At the PBE+D3(BJ) level, rhombohedral BiSbSe3 (R3m) shows a heat of formation of -0.33 eV/atom. According to DFT (LDA), monoclinic YSc2N3 (P21/m) (remark: doubtful: it includes the strain energy of another functional's geometry) has a heat of formation of -2.20 eV/atom.